Simulation summary

Formula, System, Theory, Remark, Segregation energy from an interstitial site in bulk Ir (negative if bound) [eV]
nitrogen impurity at the CSL Σ3 (112)[1-10] symmetric tilt boundary in face-centred cubic iridium, "interstitial site of lowest energy, 1 impurity atom per 0.72 nm²", r²SCAN, this method missed its lab check, -0.65